Computed values

Mg on Ti's site next to a vacancy of O in rutile TiO2 (P42/mnm) (charge -1, spin 1/2, about C1 symmetry, nucleus: Ti with 6 O at 1.92 to 2.00 Å, 3.58 Å from the atom with the most spin, mean of 2 alike) was studied in HSE06 (remark: hardly checked against measurements for such a metal; much of the isotropic part may be the PAW potential's error; the orbital term is left out, and may be large), where its ⁴⁷Ti hyperfine matrix eigenvalue with the smallest absolute value equals -1.79 MHz, its ⁴⁷Ti principal hyperfine coupling constant (intermediate in magnitude) equals -2.06 MHz, its principal value of A(⁴⁷Ti) with the largest magnitude equals -3.06 MHz and its core-polarization (CP) term of the ⁴⁷Ti contact hyperfine interaction equals 1.00 MHz.